## Hf3Fe3GaGe2 [P-62m]
r²SCAN results
density ρ: 10.82 g/cc
energy relative to competing phases: 21 meV/atom
cohesion energy: 5.34 eV atom⁻¹
total DOS at the Fermi energy: 0.53 per eV per atom

## tetragonal ScAgC [I4mm, #107], no spin
r²SCAN results
mean atomic volume: 14.6 A^3/atom

## orthorhombic Y2In3N5 [Cmc21, #36]
r²SCAN results
density ρ: 5.96 g/cc
energy relative to competing phases: 99 meV/atom
cohesion energy: 4.68 eV atom⁻¹

## orthorhombic Na4MnO4 [Cmcm, #63]
r2SCAN+U results
mean atomic volume: 13.6 A^3/atom

## BaPtI4 [I4/mcm], (001) surface
r²SCAN results
ionisation energy: 6.27 eV

## trigonal Ir2Au3 [P-3m1, #164]
r²SCAN results
theoretical band gap: 0.00 eV

## monoclinic Li2TaO3 [P21/m, #11]
r²SCAN results
mean atomic volume: 9.5 A^3/atom

## K3(TeO3)I [P3]
r²SCAN results
net magnetic moment μ: 0.00 μB/atom

## monoclinic Li2P4S11 [C2, #5]
r²SCAN results
heat of formation: -0.47 eV atom⁻¹

## monoclinic BBi [C2/m, #12]
r2SCAN+rVV10 results
remark: the magnetic order is undecided
net magnetic moment μ: 0.01 μB/atom

## tetragonal KTi2BiTe [I4mm, #107], double counting: fixed, bands: r2scan, kelvin: 600
r2SCAN+DMFT at 600 K with a fixed double counting results
proportion of states on the magnetic ions at the poorer edge of the DMFT band gap, defined as 0 if the gap is absent or set by a broad band: 0.00 %

## cubic ordered Cs0.9375Na0.0625Au [Fm-3m, #225]
r²SCAN results
theoretical band gap: 0.81 eV